LiNO₂ (space group Imm2); DFT (PBEsol); ω<sub>max</sub>(Γ) of the simulation cell 1359 cm⁻¹
orthorhombic ordered Mg<sub>0.6</sub>Zn<sub>0.4</sub>O (space group Immm, orthorhombic); PBE+D3(BJ); theoretical band gap 2.30 eV